Simulation summary

r2SCAN predicts that a neutral Mg interstitial in Mg4As3 (#220) (56-atom supercell) has a DOS within ~0.4 eV of EF of 0.282 states/eV per atom.

PBEsol gives Ti8Mn2Co3Rh3 (#139) (remark: doubtful) a net magnetization of 0.1 μB per atom.

r2SCAN predicts that the YSeO3F(001) surface (#14) (film thickness 7.0 Å) has a conduction band minimum below the vacuum level of 1.8 eV.

r2SCAN predicts that the V4Fe5Al(101) surface (#123) (film thickness 11.1 Å) (remark: doubtful) has a net magnetization of 0.6 μB per atom.